MS2 predicts that ordered Hf0.75Zr0.25O2 [P-42m] has a formation energy per atom of -3.67 eV per atom.
WC predicts that ordered Ga0.25Al0.75Sb0.5As0.5 [Pm] (remark: doubtful: it includes the strain energy of another functional's geometry) has a formation energy per atom of -0.25 eV per atom.
PBEsol gives Hf2Ga [I4/mcm] a formation energy per atom of -0.44 eV per atom.
PBEsol gives Ta2GaAl [Pmmm] a formation energy per atom of -0.18 eV per atom.
PBEsol gives Al2InGaSb4 [P-42m] a formation energy per atom of -0.09 eV per atom.
PW91 gives La3Ga [Pm-3m] (remark: doubtful: it includes the strain energy of another functional's geometry) a formation energy per atom of -0.27 eV per atom.
PW91 gives Nb4NiSn [P4/mcc] (remark: doubtful: it includes the strain energy of another functional's geometry) a formation energy per atom of 0.02 eV per atom.
PBEsol gives TaVO5 [Pnma] a formation energy per atom of -2.70 eV per atom.
PBE+D3(BJ) predicts that CrMoO6 [Pm] has a formation energy per atom of -1.77 eV per atom.
PET-MAD-S 1.6 (machine-learned potential) predicts that Ga5AlSb6 [Cm] has a formation energy per atom of -0.24 eV per atom.
MACE-MPA-0 (machine-learned potential) gives calcite-type ZnCO3 a formation energy per atom of -1.58 eV per atom. Experiment gives it a formation enthalpy of -812.78 kJ/mol (298.15 K).
PBEsol predicts that FeW7Ni2 [Amm2] has a formation energy per atom of 0.11 eV per atom.
SevenNet-0 (machine-learned potential) gives Mo3ReS4Te4 [Pm] (remark: doubtful: it includes the strain energy of another functional's geometry) a formation energy per atom of -0.48 eV per atom.
PET-OMAD-S (machine-learned potential) predicts that CdSnSb2 [R3m] has a formation energy per atom of 0.04 eV per atom.
PBEsol predicts that OsSe2 [Pa-3] has a formation energy per atom of -0.25 eV per atom. When it is measured, the formation enthalpy is -120.1 kJ/mol, or -0.4149 eV/atom (298.15 K).
optB88-vdW gives Na2AuAs [Cmcm] a formation energy per atom of -0.53 eV per atom.